Simulation summary

amorphous InGaZnO4 cooled from the melt at 270 K/ps, O atom (bonded to 3 In and 1 Ga at 1.89 to 2.27 Å), quenched sample no. 5, free of defects by r2SCAN with semicore states (remark: such values missed their lab check; a learned potential made the glass; the sign means little, as η is near 1) → ¹⁷O quadrupole coupling C_Q (eQV_zz/h) 1.99 MHz